compound; symmetry; case; experiment; method; remark; electron affinity [eV]
PbSiC2; R3m; (11-20) surface, 10.2 Å film; -; DFT (PBEsol); -; 3.61
Tl2ClBr; R-3m; (11-20) surface, 9.1 Å film; -; r2SCAN meta-GGA; -; 2.40
Na2CdSnSe4; C2/m; (010) surface, 8.0 Å film; -; DFT (PBEsol); -; 3.92
Al2PAs; No. 160; (11-20)-oriented surface, 4.0 Å film; -; SCAN; -; 3.70
AlScY2N4; No. 166; (11-20)-oriented surface, 6.6 Å film; -; DFT (PBE); -; 1.99
wurtzite AlN; P63mc; (11-20) surface, 7.8 Å film; AlN (wurtzite, P63mc): electron affinity 1.9 eV (298 K); HSE06@PBE; -; 2.56
LiNaH4N2; No. 43; (010)-oriented surface, 10.5 Å film; -; PBEsol+D3(BJ); -; 1.66
Sb8Se6Te3S3; -; freestanding sheet; -; DFT-LDA; doubtful; 4.38